Relaxed structures from a DFT study of the gas-phase protolysis Ta(CH3)3Cl2 + N2H4 → Ta(NH2NH)(CH3)3Cl + HCl

They can include metastable forms and fragments. Learned potentials proposed many of the starting structures.

A free molecule (3 C, 1 Cl, 12 H, 2 N and 1 Ta atoms, singlet), relaxed in ωB97X-D3(BJ):
19
pbc="F F F"
Ta 0.194 -0.302 0.163
C 1.119 1.169 1.462
H 1.227 0.737 2.472
H 2.137 1.389 1.093
H 0.567 2.12 1.551
C -1.281 -1.626 1.048
H -2.332 -1.318 0.947
H -1.157 -2.627 0.597
H -1.042 -1.739 2.121
C 0.864 -0.769 -1.847
H 0.241 -0.347 -2.653
H 1.899 -0.402 -1.978
H 0.891 -1.865 -1.969
Cl 1.782 -1.875 0.964
N -1.412 0.731 -0.321
H -2.385 0.985 -0.394
N -0.459 1.592 -0.896
H -0.481 1.647 -1.908
H -0.372 2.499 -0.452

The reactants' complex (3 C, 2 Cl, 13 H, 2 N and 1 Ta atoms, singlet), relaxed in ωB97X-D3(BJ):
21
pbc="F F F"
Ta 0.043 -0.068 -0.076
C -0.294 -1.67 1.36
H -1.285 -2.132 1.232
H 0.472 -2.445 1.174
H -0.213 -1.331 2.403
C -1.233 0.972 -1.502
H -2.215 0.485 -1.602
H -1.407 2.025 -1.231
H -0.729 0.933 -2.484
C -0.372 -1.701 -1.45
H -1.439 -1.969 -1.346
H 0.229 -2.596 -1.225
H -0.191 -1.419 -2.498
Cl -1.55 1.031 1.464
Cl 2.262 -0.232 -0.956
N 1.018 1.961 0.468
H 0.413 2.689 0.832
H 1.844 2.319 0.003
N 1.359 1.011 1.496
H 2.361 0.88 1.561
H 0.926 1.259 2.378

The reactants' complex (3 C, 2 Cl, 13 H, 2 N and 1 Ta atoms, singlet), relaxed in ωB97X-D3(BJ):
21
pbc="F F F"
Ta 0.196 -0.482 0.01
C -1.267 -1.771 0.981
H -1.163 -2.811 0.633
H -1.034 -1.755 2.062
H -2.312 -1.464 0.829
C 1.48 -0.715 -1.733
H 2.494 -0.398 -1.423
H 1.167 -0.128 -2.608
H 1.54 -1.773 -2.035
C 1.042 0.974 1.435
H 0.675 2.015 1.469
H 0.917 0.548 2.446
H 2.13 1.013 1.251
Cl 1.737 -1.945 1
Cl -1.501 -0.826 -1.841
N -1.36 1.175 0.142
H -1.432 1.847 0.894
H -2.245 0.973 -0.313
N -0.372 1.554 -0.834
H 0.08 2.428 -0.599
H -0.774 1.54 -1.766
